First-principles data

Task: estimate the transition-state theory on HSE06-D3(BJ)//r²SCAN+rVV10 result for the etch step (*Ge)2(*GeH)Ge(OH) + HF(g) → (*Ge)2GeF(OH) + *GeH2 (HF breaking the Ge-Ge dimer bond) on Ge(100)-(2×1), with one OH and one H on each dimer, and every OH on the same side of the row (at the Ge that starts bonded to O at 1.80, Ge at 2.44, Ge at 2.45 and Ge at 2.51 Å, whose 2.51 Å bond breaks, 1.28 nm² cell) (remark: r2SCAN+rVV10 missed its lab check on barriers).
Answer: base-10 logarithm of the reaction rate in s⁻¹ per unoccupied site, starting from the gaseous reactant at 1 Torr and 250 °C -7.0, base-10 logarithm of the reaction rate in s⁻¹ per unoccupied site, starting from the gaseous reactant at 1 Torr and 600 °C -2.8, log10 of the rate constant in s⁻¹ for reaction from the adsorbed state at 25 °C -16.3, log10 of the rate constant in s⁻¹ for reaction from the adsorbed state at 250 °C -3.5 and log10 of the rate constant in s⁻¹ for reaction from the adsorbed state at 600 °C 3.4

Q: What does transition-state theory on HSE06-D3(BJ)//r²SCAN+rVV10 give for the reaction N-H* + GeH4 → N-GeH3* + H2 (first ligand exchange) on β-Si3N4(0001) with 6.0 NH2 and 6.0 NH per nm² (1.50 nm² cell) (remark: r2SCAN+rVV10 missed its lab check on barriers)?
A: The base-10 logarithm of the forward reaction rate (s⁻¹ per vacant site) for the gaseous reactant at 1 Torr and 100 °C is -18.7, the base-10 logarithm of the forward reaction rate (s⁻¹ per vacant site) for the gaseous reactant at 1 Torr and 200 °C is -14.3, the base-10 logarithm of the forward reaction rate (s⁻¹ per vacant site) for the gaseous reactant at 1 Torr and 300 °C is -11.4, the base-10 logarithm of the forward reaction rate (s⁻¹ per vacant site) for the gaseous reactant at 1 Torr and 400 °C is -9.4, the log10 of the rate constant (s⁻¹) for reaction from the adsorbed state at 100 °C is -12.5 and the log10 of the rate constant (s⁻¹) for reaction from the adsorbed state at 200 °C is -7.5.

Q: What does transition-state theory on r²SCAN+rVV10 give for the reaction O-Fe(C5H5)* + H2S → O-Fe(SH)* + CpH (co-reactant's ligand exchange; following O-H* + FeCp2 → O-Fe(C5H5)* + CpH; the grafted Fe is bonded to one O and one OH of the surface) on hydroxylated α-cristobalite SiO2(101) with 4.9 single silanols per nm² (surface supercell of 1.63 nm²) (remark: this method missed its lab check on barriers; the products lie above the transition state)?
A: The log₁₀ of the rate of crossing the barrier from the gas, per free site, in s⁻¹, at p = 1 Torr and T = 100 °C is 2.0, the log₁₀ of the rate of crossing the barrier from the gas, per free site, in s⁻¹, at p = 1 Torr and T = 200 °C is 2.0, the log₁₀ of the rate of crossing the barrier from the gas, per free site, in s⁻¹, at p = 1 Torr and T = 300 °C is 2.1, the log₁₀ of the rate of crossing the barrier from the gas, per free site, in s⁻¹, at p = 1 Torr and T = 400 °C is 2.1, the log10 of the rate constant in s⁻¹ from the adsorbed state at 100 °C is 6.1 and the log10 of the rate constant in s⁻¹ from the adsorbed state at 200 °C is 7.5.

Task: estimate the transition-state theory on RPBE//r²SCAN+rVV10 result for the etch step (*Si)(*SiH)2SiBr + H2O(g) → (*Si)(*SiH)SiBr(OH) + *SiH2 (H2O breaking the Si-Si chain bond) on hydrogen-terminated silicon (110) with one Si-H bond per top-layer atom (in-plane cell area of 1.25 nm²) (remark: r2SCAN+rVV10 missed its lab check on barriers).
Answer: base-10 logarithm of the reaction rate in s⁻¹ per unoccupied site, starting from the gaseous reactant at 1 Torr and 25 °C -40.6, base-10 logarithm of the reaction rate in s⁻¹ per unoccupied site, starting from the gaseous reactant at 1 Torr and 250 °C -22.2 and base-10 logarithm of the reaction rate in s⁻¹ per unoccupied site, starting from the gaseous reactant at 1 Torr and 600 °C -12.2